First-principles data

## tetragonal MnMg₄S₅ (space group I4/mmm)
r²SCAN results
G-modulus: 55 GPa
Young modulus: 135 GPa

## hexagonal NiYAs (space group P6₃/mmc)
r²SCAN results
G-modulus: 56 GPa
Young modulus: 144 GPa

## monoclinic AgCsS₃ (space group C2/c)
r2SCAN+rVV10 results
G-modulus: 9 GPa
Young modulus: 23 GPa

## tetragonal Ga₂Pd₂Y (space group I4/mmm)
r²SCAN results
G-modulus: 20 GPa
Young modulus: 56 GPa

## orthorhombic Pd₂As (space group Cmc2₁)
r²SCAN results
G-modulus: 32 GPa
Young modulus: 88 GPa

## orthorhombic ReV₃B₄ (space group Pmm2)
GGA-PBE results
G-modulus: 218 GPa
Young modulus: 525 GPa

## orthorhombic Bi₂HgBa₂ (space group Ibam)
r2SCAN+rVV10 results
G-modulus: 14 GPa
Young modulus: 37 GPa

## cubic AlRe₃ (space group Fm3̄m)
r²SCAN results
G-modulus: 110 GPa
Young modulus: 296 GPa

## hexagonal Zr₂Y₃Si₃ (space group P6₃/mcm)
GGA-PBE results
G-modulus: 58 GPa
Young modulus: 143 GPa

## cubic perovskite SrLiF₃
r²SCAN results
G-modulus: 57.1 GPa
Young modulus: 141 GPa

## Ni2ZnP (space group Pmn21), no spin
r²SCAN results
G-modulus: 64 GPa
Young modulus: 167 GPa

## orthorhombic GaCu₂Se₂I (space group Cmc2₁)
r2SCAN+rVV10 results
G-modulus: 20.6 GPa
Young modulus: 54.1 GPa

## hexagonal zirconium thallium carbide (space group P6₃/mmc)
r²SCAN results
G-modulus: 82 GPa
Young modulus: 203 GPa

## BaLa(BO3)(CO3) (space group P21/m)
r²SCAN results
G-modulus: 30 GPa
Young modulus: 80 GPa

## orthorhombic GaNiNb (space group Cmcm)
GGA-PBE results
G-modulus: 90 GPa
Young modulus: 231 GPa

## orthorhombic CrMn₂TlO₆ (space group Cmcm)
r2SCAN+rVV10 results
G-modulus: 33 GPa
Young modulus: 87 GPa

## V3GeC (space group Cmcm)
r²SCAN results
G-modulus: 105 GPa
Young modulus: 270 GPa

## rhombohedral WTl₂RbO₃F₃ (space group R3)
r2SCAN+rVV10 results
G-modulus: 10 GPa
Young modulus: 28 GPa

## HfRh (space group Pm-3m)
r²SCAN results
G-modulus: 20 GPa
Young modulus: 58 GPa

## tetragonal ZnPtIrLi (space group I4/mmm)
r2SCAN+rVV10 results
G-modulus: 54.5 GPa
Young modulus: 148 GPa

## hexagonal Cu₃Pt₂Ca (space group P6/mmm)
r²SCAN results
G-modulus: 57 GPa
Young modulus: 149 GPa

## tetragonal MgLu₂Ge₂ (space group P4/mbm)
r²SCAN results
G-modulus: 65 GPa
Young modulus: 155 GPa

## hexagonal Pt₃MgB (space group P6̄2m)
r²SCAN results
G-modulus: 38.4 GPa
Young modulus: 108 GPa

## cubic NaKRbSb (space group F4̄3m)
r2SCAN+rVV10 results
G-modulus: 10 GPa
Young modulus: 25 GPa